| compound | symmetry | theory | result | lab value |
|---|---|---|---|---|
| tetragonal rutile SnO2 | - | revPBE, Reuss's bound, as under hydrostatic pressure | K_0 156 GPa | bulk modulus = 205 GPa |
| rock-salt CaS | Fm-3m | optB86b-vdW | lattice parameter a 5.656 Å | a = 5.697 Å |
| Na2WO4 | Fd-3m | GGA-PBEsol | ε_s 6.1 | static permittivity = 5.6 (ceramic, microwave frequency) |
| Y3Sc2Al3O12 garnet | - | revPBE | lattice parameter a 12.500 Å | a = 12.271 Å (garnet) |